{"formula": "InAlP2", "sg": "#115", "xc": "revPBE", "remark": "doubtful: it includes the strain energy of another functional's geometry", "excess enthalpy over a mechanical mixture of F-43m InP and F-43m AlP [meV atom⁻¹]": 16.89}